First-principles data

| Crystal | Case | Method | Smallest Cl-Ge-N angle [degrees] | Largest Cl-Ge-N angle [degrees] | N-Ge-N angle [degrees] |
|---|---|---|---|---|---|
| gaseous GeCl3(Me-amd) | name: trichloro(N,N'-dimethylacetamidinato)germane | ωB97X-D3(BJ) | 91 | 162 | 65 |